DFT results

With r²SCAN+U, we obtain for FeLi2GeO4 (Pmn2_1) an electrons per atom (filled shells, Fe 3d) of 6.2, a band centre from the valence band top (filled shells, Fe 3d) of -3.29 eV, an electrons per atom (filled shells, Ge 4s) of 0.5, a band centre from the valence band top (filled shells, Ge 4s) of -8.28 eV, an electrons per atom (filled shells, Ge 4p) of 1.0 and a band centre from the valence band top (filled shells, Ge 4p) of -5.52 eV. Calculations on C2H6Br2SSe (P2_1/c) with r²SCAN+rVV10 yield an electrons per atom (filled shells, C 2p) of 3.3, an electrons per atom (filled shells, H 1s) of 0.6, a band centre from the valence band top (filled shells, H 1s) of -5.54 eV, an electrons per atom (filled shells, Se 4p) of 3.8, an electrons per atom (filled shells, S 3p) of 3.7 and an electrons per atom (filled shells, Br 4p) of 5.4. With r2SCAN meta-GGA, we obtain for lanthanum gallium aluminum silicide (La2GaAl2Si) (P-6m2) an electrons per atom (filled shells, La 5d) of 2.2, a band centre from the Fermi level (filled shells, La 5d) of -1.70 eV, an electrons per atom (filled shells, La 4f) of 0.1, a band centre from the Fermi level (filled shells, La 4f) of -1.56 eV, an electrons per atom (filled shells, Ga 4s) of 1.0 and a band centre from the Fermi level (filled shells, Ga 4s) of -6.70 eV. With r2SCAN meta-GGA, we obtain for NaBeAs (P63/mmc) an electrons per atom (filled shells, As 4s) of 1.3, a band centre from the valence band top (filled shells, As 4s) of -10.44 eV, an electrons per atom (filled shells, As 4p) of 4.0 and a band centre from the valence band top (filled shells, As 4p) of -2.22 eV. Calculations on Ra2CuAmO6 (I4/mmm) with r²SCAN+U yield an electrons per atom (filled shells, Cu 3d) of 9.2, a band centre from the valence band top (filled shells, Cu 3d) of -3.67 eV, an electrons per atom (filled shells, Am 6d) of 1.7, a band centre from the valence band top (filled shells, Am 6d) of -3.75 eV, an electrons per atom (filled shells, Am 5f) of 5.8 and a band centre from the valence band top (filled shells, Am 5f) of -1.86 eV. With r2SCAN meta-GGA, we obtain for intermetallic Au6Ga2Sn (C2/m) an electrons per atom (filled shells, Au 5d) of 9.7, a band centre from the Fermi level (filled shells, Au 5d) of -4.74 eV, an electrons per atom (filled shells, Ga 4s) of 1.4, a band centre from the Fermi level (filled shells, Ga 4s) of -6.73 eV, an electrons per atom (filled shells, Ga 4p) of 2.3 and a band centre from the Fermi level (filled shells, Ga 4p) of -4.03 eV. With r2SCAN meta-GGA, we obtain for intermetallic BaNiIn3 (I4mm) an electrons per atom (filled shells, Ba 5p) of 5.9, a band centre from the Fermi level (filled shells, Ba 5p) of -13.50 eV, an electrons per atom (filled shells, Ni 3d) of 9.0, a band centre from the Fermi level (filled shells, Ni 3d) of -1.35 eV, an electrons per atom (filled shells, In 5s) of 1.3 and a band centre from the Fermi level (filled shells, In 5s) of -5.19 eV. With r2SCAN meta-GGA, we obtain for lithium scandium uranium selenide (Li2Sc2USe6) (C2/m) an electrons per atom (filled shells, Sc 3d) of 1.6, an electrons per atom (filled shells, U 6d) of 2.4, an electrons per atom (filled shells, U 5f) of 2.9, a band centre from the valence band top (filled shells, U 5f) of -0.61 eV, an electrons per atom (filled shells, Se 4p) of 4.7 and a band centre from the valence band top (filled shells, Se 4p) of -2.51 eV.